rev-vdW-DF2 run on Ru(CH3C(CH2)C(CH2)CH2)(CO)3 adsorbed on Ru/Si-terminated CsCl-type RuSi(110) (remark: this method missed its lab check) finished: formation energy taking Ru(s), CH4(g), H2O(g) and H2(g) as the reference states = 9.48 eV
scalar-relativistic r²SCAN run on pair of neutral He and Rh atoms in vacuum, lowest electronic state found finished: energy gap between the two lowest electronic configurations found at 1 Å = 0.01 eV, energy gap between the two lowest electronic configurations found at 1.1 Å = 0.08 eV, energy gap between the two lowest electronic configurations found at 1.2 Å = 0.15 eV, energy gap between the two lowest electronic configurations found at 1.3 Å = 0.19 eV, energy gap between the two lowest electronic configurations found at 1.4 Å = 0.22 eV, energy gap between the two lowest electronic configurations found at 1.5 Å = 0.23 eV